Calculated properties

Within r2SCAN meta-GGA, one F atom captured by the Al monovacancy in AlNi [Pm-3m] (F coordinated by 2 Al, one Ni displaced from its lattice site onto the Al sublattice) is found to have a F Bader charge of -1.00 e and a Bader atomic volume of fluorine of 10.1 Å³.

An F atom (bonded to Si of the surface; F-surface Si 1.58 Å) of reacted NF3 (split into FNO (with O from the slab, with no bond to the surface) and 2 × F (on Si)) on dehydrated amorphous SiO₂ with strained, exposed Si sites and 1.4 free OH/nm² (θ = 0.69 nm⁻²) was studied in r²SCAN on r²SCAN+rVV10 geometries (remark: one small patch, and a learned potential made the glass; the surface is metastable, as it has a lower form; other products may be lower), where its ground-state QTAIM charge of F equals -0.84 e, its final-state partial charge on F from Bader analysis, including the charge of the core hole equals -0.02 e and its increase in the adsorbate's Bader electron population with the core hole (an overestimate of the charge transfer) equals 0.18.

An F atom (bonded to Ru of the surface; one of 2 alike) of reacted SF6 (split into F3S (with no bond to the surface) and 3 × F (on Ru)) on Ru(0001), with a quarter layer of O in hcp hollows (2×2) (coverage 0.99 per nm²) was studied in r²SCAN on r²SCAN+rVV10 geometries (remark: other products may be lower), where its ground-state QTAIM charge of F equals -0.65 e, its final-state partial charge on F from Bader analysis, including the charge of the core hole equals -0.03 e, its increase in the adsorbate's Bader electron population with the core hole (an overestimate of the charge transfer) equals 0.38 and its difference between the highest and lowest initial-state F 1s shifts of like atoms equals 0.22 eV.

An F atom (in F5Mo; bonded to Mo; one of 3 alike) of reacted MoF6 (split into F5Mo (on Hf and O) and F (on Hf)) on bare m-HfO₂(-111) surface (θ = 0.76 nm⁻²) was studied in r²SCAN on r²SCAN+rVV10 geometries (remark: other products may be lower), where its ground-state QTAIM charge of F equals -0.56 e and its difference between the highest and lowest initial-state F 1s shifts of like atoms equals 0.16 eV.

Within r²SCAN on r²SCAN+rVV10 geometries, an F atom (bonded to Si, and to Al of the surface; F-Si 1.74 Å, F-surface Al 1.84 Å) of intact adsorbed SiF4 on clean (0001) face of Al₂O₃ in the alpha phase (θ = 0.73 nm⁻²) (remark: partly dissociated, with a bond stretched by over 18%; a bond of the surface opens) is found to have a ground-state QTAIM charge of F of -0.87 e, a final-state partial charge on F from Bader analysis, including the charge of the core hole of -0.06 e and an increase in the adsorbate's Bader electron population with the core hole (an overestimate of the charge transfer) of 0.15.